RbRu2Ge2 (No. 70), (100) in-plane biaxial strain of +2%, no out-of-plane cell relaxation by GGA-PBE → calculated electronic band gap 0.00 eV
ordered Cd0.5Hg0.5Te (No. 26), +2.4% [100] uniaxial strain by AM05 (remark: doubtful: the gap is so narrow that the bands may be crossed or inverted) → calculated electronic band gap 0.04 eV